Calculated properties

DFT-r2SCAN run on Ba3LaRuIrO9 (P63mc), at 300 K finished: lattice thermal conductivity along the a axis within a single 100 nm grain = 1.0 W/(m K), lattice thermal conductivity κL of an individual 100 nm crystallite along the b axis = 1.0 W/(m K), κL ∥ c (within one 100 nm grain) = 0.80 W/(m K)
r2SCAN + spin-orbit coupling run on CuMg₂GaSe₄ (No. 121), holes finished: absolute Seebeck coefficient S(T = 600 K) at doping level N = 1e+18 cm⁻³ = 765 uV/K, absolute Seebeck coefficient S(T = 600 K) at doping level N = 1e+19 cm⁻³ = 567 uV/K, absolute Seebeck coefficient S(T = 600 K) at doping level N = 1e+20 cm⁻³ = 373 uV/K, absolute Seebeck coefficient S(T = 600 K) at doping level N = 1e+21 cm⁻³ = 197 uV/K
DFT-r2SCAN run on CaTa₂O₆ (No. 12) finished: Ca RMS displacement per axis at 0 K = 0.050 angstrom, Ta RMS displacement per axis at 0 K = 0.027 angstrom, O RMS displacement per axis at 0 K = 0.057 angstrom
DFT-r2SCAN run on HoCu₄Ag (No. 216) finished: plasma frequency ωp = 3.5 eV, rms Fermi velocity = 0.34 ×10⁶ m/s, spin-summed density of states at the Fermi energy = 0.59 per eV per atom, dimensionless electron–phonon coupling (EPC) strength λ = 0.32, electron–phonon transport coupling constant λtr = 0.33, energy below which phonons contribute 50% of the transport coupling constant λtr = 15 meV
DFT-r2SCAN run on K₂Cu₃US₅ (No. 63) finished: average on-site force constant of K = 30 N/m, average on-site force constant of Cu = 61 N/m, average on-site force constant of U = 231 N/m, average on-site force constant of S = 107 N/m
DFT-HSE06 run on SrAl12O19 (P63/mmc), Sr 3d5/2 core level finished: binding energy below the valence band edge = 129.47 eV
DFT-r2SCAN run on Ba₂UO₂(PO₄)₂ (No. 2), 300 K finished: Λ_median of heat-carrying phonons = 23 nm, median velocity of the phonons responsible for heat conduction = 2.1 km/s, median phonon scattering time for heat-carrying modes = 7.5 ps
r2SCAN+U run on NiPdGaF6 (C2/c), at 600 K finished: 50% quantile of the κL-weighted phonon frequency distribution = 48 cm⁻¹, 90% quantile of the κL-weighted phonon frequency distribution = 175 cm⁻¹
r2SCAN+U run on NiCO3 (R-3c), at 300 K finished: cubic anharmonicity of the forces at classical thermal amplitudes as a percentage of the harmonic term = 12, 4ph percentage of the scattering rate of heat-carrying modes = 6, 100 × κC/(κP + κC) = 2
DFT-r2SCAN run on orthorhombic RuB₂ finished: average on-site force constant of Ru = 344 N/m, average on-site force constant of B = 240 N/m
HSE06 + spin-orbit coupling run on antifluorite Mg₂Ge (No. 225), electron carriers finished: maximum PF/τ at 300 K with a Seebeck coefficient of at least 100 μV/K in magnitude = 6.8 ×10¹⁰ W/(m K² s), maximum PF/τ at 600 K with a Seebeck coefficient of at least 100 μV/K in magnitude = 24 ×10¹⁰ W/(m K² s), maximum PF/τ at 900 K with a Seebeck coefficient of at least 100 μV/K in magnitude = 65 ×10¹⁰ W/(m K² s)
r2SCAN+rVV10 run on MgAl₂TeSe₃ (No. 1) (remark: without LO-TO splitting) finished: maximum zone-center phonon frequency (no LO-TO splitting) = 371 cm⁻¹
r2SCAN+rVV10 and r2SCAN run on ordered Mg₀.₅Cd₀.₅Se₀.₅S₀.₅ (No. 156) finished: largest thickness-shear coupling k² = 6.3 %, largest effective e31 of a substrate-clamped film = 0.44 C/m², (e31,f²/ε)_max = 2.7 GPa
DFT-r2SCAN run on CuNbTe₂ (No. 11) finished: wavenumber shift per unit pressure of the highest-lying mode = 2.2 cm-1/GPa, −∂ln ν/∂ln V for the topmost phonon mode = 0.59, lowest Grüneisen parameter among modes from 50 cm-1 upward = 0.59, K = 68 GPa
DFT-r2SCAN run on Ag₃SnP₇ (No. 11), 300 K finished: lattice thermal conductivity along the a axis within a single 100 nm grain = 1.6 W/(m K), lattice thermal conductivity κL of an individual 100 nm crystallite along the b axis = 1.7 W/(m K), κL ∥ c (within one 100 nm grain) = 1.6 W/(m K)
r2SCAN+rVV10 run on Mg₂CdTeSe₂ (No. 36) finished: Mg RMS displacement per axis at 0 K = 0.062 angstrom, Cd RMS displacement per axis at 0 K = 0.048 angstrom, Te RMS displacement per axis at 0 K = 0.043 angstrom, Se RMS displacement per axis at 0 K = 0.047 angstrom
HSE06 + spin-orbit coupling run on LiCa₄B₃N₆ (No. 229), electron carriers finished: absolute Seebeck coefficient S(T = 300 K) at doping level N = 1e+18 cm⁻³ = -378 uV/K, absolute Seebeck coefficient S(T = 300 K) at doping level N = 1e+19 cm⁻³ = -189 uV/K, absolute Seebeck coefficient S(T = 300 K) at doping level N = 1e+20 cm⁻³ = -57 uV/K
r2SCAN + spin-orbit coupling run on InSe (No. 139) (remark: The undoped crystal's own electrons and holes change the coefficient by 10 μV/K or more up to 10²⁰ per cm³ at 300 K, up to 10²⁰ at 600 K and up to 10²⁰ at 900 K, and the second set's often at heavier doping and lower temperature too. Those values, of which some even have their sign reversed, hang on the overlap, and on giving electrons and holes the same relaxation time. r2SCAN can close a real gap. HSE06 gives these bands a gap of 0.13 eV) finished: ni(300 K) = 3.7e+19 cm⁻³, ni(600 K) = 6.7e+19 cm⁻³, ni(900 K) = 1.1e+20 cm⁻³
DFT-r2SCAN run on Cd₂(SO₄)(OH)₂ (No. 15) finished: optical dielectric constant = 2.89, ionic contribution to the dielectric constant = 4.77, refractive index n = 1.70, double refraction = 0.036, reflectance in the transparent region below the gap = 0.067, αe = 12.0 Å³ per formula unit
HSE06 + spin-orbit coupling run on NaSCN·2H₂O (No. 15), holes finished: absolute Seebeck coefficient S(T = 600 K) at doping level N = 1e+18 cm⁻³ = 724 uV/K, absolute Seebeck coefficient S(T = 600 K) at doping level N = 1e+19 cm⁻³ = 526 uV/K, absolute Seebeck coefficient S(T = 600 K) at doping level N = 1e+20 cm⁻³ = 327 uV/K, absolute Seebeck coefficient S(T = 600 K) at doping level N = 1e+21 cm⁻³ = 133 uV/K
r2SCAN+U run on BiNiSbO₆ (No. 102), 600 K finished: κ_lat = 6.9 W/(m K), lattice thermal conductivity κ_pure of isotopically pure material = 6.9 W/(m K), lattice thermal conductivity of a polycrystal with 100 nm grains = 4.9 W/(m K), phononic thermal diffusivity = 2.2 mm²/s, CV/V = 3.22 MJ/(m³ K), heat-capacity-weighted phonon–phonon linewidth in per cent of frequency = 2.4
r2SCAN + spin-orbit coupling run on C₁₂H₁₈BaN₈O₁₀ (No. 5), holes finished: absolute Seebeck coefficient S(T = 900 K) at doping level N = 1e+18 cm⁻³ = 759 uV/K, absolute Seebeck coefficient S(T = 900 K) at doping level N = 1e+19 cm⁻³ = 561 uV/K, absolute Seebeck coefficient S(T = 900 K) at doping level N = 1e+20 cm⁻³ = 361 uV/K, absolute Seebeck coefficient S(T = 900 K) at doping level N = 1e+21 cm⁻³ = 153 uV/K
HSE06 + spin-orbit coupling run on Y2Se2S (Cmcm), holes finished: absolute Seebeck coefficient S(T = 600 K) at doping level N = 1e+18 cm⁻³ = 524 uV/K, absolute Seebeck coefficient S(T = 600 K) at doping level N = 1e+19 cm⁻³ = 328 uV/K, absolute Seebeck coefficient S(T = 600 K) at doping level N = 1e+20 cm⁻³ = 152 uV/K, absolute Seebeck coefficient S(T = 600 K) at doping level N = 1e+21 cm⁻³ = 56 uV/K
r2SCAN+U run on BaMn(PO₄)₂ (No. 147), 600 K finished: κ_lat = 2.4 W/(m K), lattice thermal conductivity κ_pure of isotopically pure material = 2.4 W/(m K), lattice thermal conductivity of a polycrystal with 100 nm grains = 2.1 W/(m K), phononic thermal diffusivity = 0.84 mm²/s, CV/V = 2.83 MJ/(m³ K), heat-capacity-weighted phonon–phonon linewidth in per cent of frequency = 4.2